## SnCl$_{2}$ on the (101) face of low-cristobalite SiO$_{2}$ bearing 4.9 single silanol groups per nm², coverage 0.61 per nm², intact
ωB97M-V//r²SCAN+rVV10 results
remark: the same calculation in r2SCAN+rVV10 missed its lab check
E$_{ads}$ (negative for stable adsorption): -1.08 eV